DFT results

Q: What does RPBE ΔSCF on r²SCAN+rVV10 geometries give for a surface Ir atom (bonded to H and 9 Ir; 1.2 Å below the adsorbate-free surface's top heavy atom) beside intact adsorbed SiH(NMe2)3 on 0.25 ML O(fcc)/Ir(111)-(2×2) (coverage 0.98 per nm²) (remark: its lab check passed, but had no case like this; at best metastable, as a reacted form is lower)?
A: The core-level Ir 4f7/2 binding energy (from the Fermi level, calibrated to one measured line) is 60.39 eV and the core-level Ir 4f7/2 binding-energy shift (relative to the substrate's own line) is -0.41 eV.